Computed values

tetragonal AlInIr2Ti2Mg2 (P-4m2, No. 115), +1% biaxial strain in the (001) plane by r2SCAN meta-GGA -> average volume per atom 16 Å^3/atom
tetragonal Ga5CoU (P4/mmm, No. 123), +2% uniaxial strain along [001] by MS-B86bl -> calculated electronic band gap 0.0 eV [experiment: unstrained Ga5CoU (P4/mmm): band gap 0 eV (a metal, no gap)]
rhombohedral Al7P2As3Bi2 (R3m, No. 160), -0.8% biaxial strain in the (0001) plane by GGA-PBEsol -> average DOS within approximately ±0.4 eV of the Fermi level 0.103 states/eV per atom, E(ε) − E(0) 1.354 meV atom⁻¹, avg. in-plane stress (+ = tension) -1.064 GPa
triclinic C6H5ClN2 (P-1, No. 2) by DFT-LDA (remark: doubtful: it includes the strain energy of another functional's geometry) -> ΔHf -0.1 eV per atom
monoclinic Ru2Bi3ScO9 (C2/m, No. 12) by r2SCAN meta-GGA -> average volume per atom 13 Å^3/atom
monoclinic Cu2UP2O10 (C2/m, No. 12) by r2SCAN meta-GGA -> isotropic aggregate VS 2.662 km s⁻¹, Debye temperature from elastic constants 376.9 K
InCuPbS3 (Cmcm) by r2SCAN meta-GGA (remark: doubtful) -> electron effective mass 0.34 m_e
tetragonal ReNaO4 (I4_1/amd, No. 141) by GGA-PBEsol -> lowest optical-branch frequency at the BZ center (negative for an imaginary mode) -58.46 1/cm, direction-averaged optical dielectric constant 2.516, zero-frequency electronic refractive index (directional average) 1.586, optical anisotropy Δn (ne − no) 0.016